rutile cell of 8 TiO2 formula units with 2 Ti replaced with Sc and 1 O atom removed, lowest arrangement found, (110) film clamped to the lattice of RuO2, space group Imm2, the ideal rutile cell's axes a ≤ b by PBEsol on r2SCAN+rVV10 geometries (remark: this method missed its lab check; for one orientation of the dopants) → aa component of the electronic dielectric tensor 5.66, optical dielectric constant along the b axis 5.66, ε∞ along c 6.27
gas-phase dissociation SiH2Et → SiH2 + C2H5 by B2GP-PLYP-D3(BJ)//ωB97X-D3(BJ) (remark: not checked against measurements) → BDE(0 K) 2.62 eV
single Au adatom on a pseudomorphic Au monolayer on Ru(0001) by GGA-PBEsol (remark: not checked against measurements; the added element's arrangement is assumed) → lowest-barrier direction's hop activation energy 0.095 eV
amorphous InGaZnO4 (cooled at 3 K/ps), Ga atom (bonded to 5 O; 2.91 Å from the defect) at interstitial H (charge +1; as a hydroxyl; nearest metals Zn at 2.4 Å, Zn at 2.5 Å, In at 2.6 Å, Ga at 2.9 Å and In at 3.0 Å) by r2SCAN meta-GGA (remark: not checked against measurements; a learned potential made the glass; includes a lasting rearrangement of the glass; without the cell's charged background, about 0.2 eV higher per unit of positive charge; with the core hole its sign may differ) → initial-state Ga 1s core-level binding energy shift relative to the Ga average in the defect-free film -0.15 eV, change in the atom's initial-state Ga 1s binding energy on introducing the defect 0.24 eV
third transition state in the aqueous cleavage of the B-O bond of B(OH)2-OSi(OH)3 (a cluster model of borosilicate glass) by water, 3 further explicit waters, in pure water, associative path; at this point: B-O breaks and H transfer by B3LYP-D4/C-PCM → B–O_LG distance (LG: leaving group) 1.575 angstrom, imaginary frequency (absolute value) 570 cm^-1
the gas-phase insertion Pt(MeCp)(CH3)3 + SiCl2 → Pt(SiCl2CH3)(MeCp)(CH3)2 by ωB97X-D3(BJ) → Pt–C bond distance (reacting bond, first reactant) 2.05 angstrom, MBO(Pt–C) for the reacting bond in the first reactant 0.95, Pt Hirshfeld charge (first reactant) 0.49 e
the reaction Ti(NH)I4* + H* → Ti(NH)I3* + HI* on N/Ti-terminated TiN(100) by rev-vdW-DF2 (remark: the barrier may be too low, as DFT didn't follow the whole path) → dTS(Ti-I), breaking bond 3.18 angstrom, forming I-H bond distance at the TS 1.72 angstrom, magnitude of the TS imaginary frequency with the slab atoms held fixed 209 cm^-1, net charge on the adsorbate at the saddle point (Bader partitioning) -0.86 e, zero-point energy correction to the forward activation energy -0.03 eV
amorphous ZrO2 on amorphous Al2O3, O atom (bonded to 3 Al at 1.77 to 1.84 Å; 2.6 Å from the defect's centre; 3.8 Å into the amorphous Al2O3 from the interface) at an O vacancy (charge +2; 5.2 Å into the amorphous Al2O3 from the interface) in a stack by HSE06 ΔSCF (remark: atoms' shifts narrowly missed their lab check; one small model of the interface; includes a wider rearrangement of the stack) → O 1s BE shift vs. the same atom without the defect 0.57 eV
polar orthorhombic (Pca21) Hf0.5Zr0.5O2 with Al on 18.8% of the cation sites and compensating vacancies on 4.69% of the O sites, stress-free, one quasi-random Hf13Zr13Al6O61 cell by GGA-PBEsol → εr^S (static, mean) 22.4, static dielectric constant along the long a axis at fixed strain 21.1, static relative permittivity εr along the b axis at constant strain 23.0, polar-axis (c) static dielectric constant, strain-clamped 23.1
β-Si3N4(0001) with 6.0 NH2 and 6.0 NH per nm², Si atom (in Cl4Si2; bonded to Cl and Si, and to 2 N of the surface) of the adsorbed product of the step N-H* + N-Si(SiCl3)Cl2* → (N)2Si(SiCl3)Cl* + HCl (earlier: Si2Cl6 binds at N-H and loses Cl as HCl; SiCl3 = trichlorosilyl), coverage 0.67 per nm² by r2SCAN ΔSCF on r2SCAN+rVV10 geometries (remark: not checked against measurements; the product may have lower forms) → Si 2p3/2 core-electron binding energy shift (ΔCEBE) relative to Si bound to 3 Cl and Si in an isolated Si2Cl6 molecule -4.20 eV, initial-state contribution to the Si 2p3/2 core-level shift relative to Si bonded to 3 Cl and Si in gas-phase Si2Cl6 -3.10 eV, ΔBE_final-state(Si 2p3/2) vs. Si bonded to 3 Cl and Si in Si2Cl6(g) -1.10 eV
a-SiO2 terminated by OH at an areal density of 4.1 nm⁻², loss peak (mostly the Si-O stretch of OH bonded to Si) in the infrared difference spectrum (after less before, reacting groups only, field normal to the surface, 20 cm-1 line width) of the step O-SiHCl2* + H2O → O-SiHCl(OH)* + HCl (earlier: SiHCl3 binds at O-H and loses Cl as HCl), 1.5 nm² per periodic cell by r2SCAN+rVV10 (remark: not checked against measurements; one small patch, and a learned potential made the glass; the product may have lower forms) → loss of infrared intensity per cell, expressed as that of a single line of equal height 96 km/mol
amorphous Al2O3 with 7.2 OH per nm², reaction [C5H7O2]* + WCl5 → Cl* + [C5H7O2]WCl4* at a full inhibitor layer of acetylacetone (enol) (bound by Hacac + OH* → C5H7O2* + H2O; 3.6 per nm²), less one molecule per cell,, 1.11 nm² cell by HSE06-D3(BJ)//r2SCAN+rVV10 (remark: not checked against measurements; a surface atom is drawn up, over an unknown barrier; from a constrained structure, not a true saddle; one patch of a glass that a learned potential made; the slab has a lower form) → apparent barrier (transition state vs. separated reactants) -1.00 eV, surface reaction barrier starting from the adsorbed state 0.32 eV
ZnSe in F-43m, #216, (110) antiphase boundary, after in-plane rigid-body translation from the ideal structure, 3% compressive strain normal to the plane, including work against the constant stress by PBEsol on r2SCAN geometries (remark: not checked against measurements) → planar fault energy 1799 mJ/m²
clean platinum (111) surface, reaction MoCl5 → MoCl4* + Cl* at a full inhibitor layer of bis(dimethylamino)dimethylsilane (bound by SiMe2(NMe2)2 → SiC6H17N2* + ½ H2; 1.2 per nm²), in-plane cell area 1.67 nm² by optB88-vdW//r2SCAN+rVV10 (remark: not checked against measurements) → ΔE_rxn (separated reactants → adsorbed products) -3.10 eV
rutile GeO2, substitutional Hf impurity at the Ge site, defect charge q = 0, orientation-averaged by r2SCAN + T-matrix and Boltzmann transport (remark: this method missed its lab check) → defect density required to reduce the lattice thermal conductivity by 10% at 300 K 1.9e+19 per cm³, defect density required to reduce the lattice thermal conductivity by 50% at 300 K 3.3e+20 per cm³
sinoite (Si2N2O), substitutional P impurity at the Si site, charge -1, atom: O with 1 P at 1.61 Å and 1 Si at 1.65 Å, 1.6 Å from the defect by r2SCAN ΔSCF (remark: such values missed their lab check) → binding-energy shift of the O 1s photoemission peak from its position in the defect-free material -0.58 eV, O 1s BE shift due to initial-state effects, relative to the perfect lattice -0.23 eV, screening contribution to the O 1s binding-energy shift with respect to the pristine crystal -0.35 eV
amorphous SiOCN containing 11 atomic percent hydrogen (modeled as Si40O40N18C10H14), reaction Si-C + HF → Si-F + H-C of one molecule with one Si-C bond, at one 1.98 Å bond picked for a low transition state, with the attacked Si bonded to 2 O, 1 N and 1 C, and the leaving C to 2 H and 2 Si at angles of 97°, 109° and 140° to the bond by r2SCAN+rVV10 (remark: not checked against measurements; the glass is a bond-switching model) → pre-reactive complex energy relative to the separated reactants (free molecule and empty glass) -0.61 eV
the aqueous cleavage of the Ge-Si bond of GeH3-SiH3 (a cluster model of SiGe) by water, 3 further explicit waters, in pure water, an alternative to the lowest path found, direct path with no adduct by LC-ωPBE-D3(BJ)/SMD//B3LYP-D4 (remark: this method missed its lab check; ωB97M-V's barriers for Ge and SiGe are far above those from measured etch rates) → free energy of activation ΔG_act (25 °C, max. rise from reactants or any prior minimum) 204.6 kJ mol⁻¹
Mg + Cs system (two neutral atoms in free space), zero of energy at infinitely separated atoms, lowest electronic state obtained by scalar-relativistic CCSD(T) (remark: not checked against measurements) → interatomic potential at 3 Å 0.798 eV, interatomic potential at 3.25 Å 0.408 eV, interatomic potential at 3.5 Å 0.178 eV, interatomic potential at 3.75 Å 0.052 eV
atom of chlorine adsorbed on OH- and H-functionalized Si(100)-2×1 (one of each on every dimer, OH groups aligned on the same side of the row), adsorbate loading of 0.85 per nm² by r2SCAN+rVV10 (remark: a bond of the surface opens) → min. d(Cl–Si), adsorbate Cl to surface Si 2.10 angstrom
reaction [GeF3(OH)2]⁻ + H2O ⇌ [GeF3(OH)3]²⁻ + H⁺ in aqueous solution by ωB97M-V/C-PCM//B3LYP-D4 with no outer waters and a literature proton hydration energy (remark: the same calculation in ωB97M-V/SMD missed its lab check) → pKa value at 25 °C 15.2
ion-pair production in the gas phase (e + GaClI2 → GaClI⁺ + I⁻ + e) by PBE0-D3(BJ)//ωB97X-D3(BJ) (remark: not checked against measurements) → thermochemical onset at 0 K 7.62 eV
S in place of one Al atom 2.1 Å below the Al/Ni-terminated NiAl(110) surface by r2SCAN+rVV10 on rescaled rev-vdW-DF2 geometries (remark: the same calculation in rev-vdW-DF2 missed its lab check on pure metals) → E_f(S_Al) referenced to H2S(g) − H2(g) and solid Al 2.42 eV, E_segr from a like site at 4.2 Å depth to this site (negative if exothermic) -0.39 eV
Rh in Fm-3m, interstitial F, most stable site, F next to 4 Rh, F taken from F2 gas by r2SCAN meta-GGA (remark: not checked against measurements) → E_sol (no ZPE) 2.36 eV, dissolution energy including zero-point vibrational energy 2.41 eV